Compound  Case  Functional  WBI of the Ga–Sb bond to the leaving group  net atomic charge of the gallium centre from intrinsic atomic orbitals [e]  q_IAO(leaving Sb) [e]
the first intermediate in the aqueous cleavage of the Ga-Sb bond of GaCl2(H2O)-SbH2 (a cluster model of GaSb) by H3PO4  3 further explicit waters, etchant at 1 mol/L, a path on which the metal first binds the new group; at this point: with the bond whole and a new group other than water on the metal  ωB97M-V/SMD//B3LYP-D4  0.99  0.64  0.19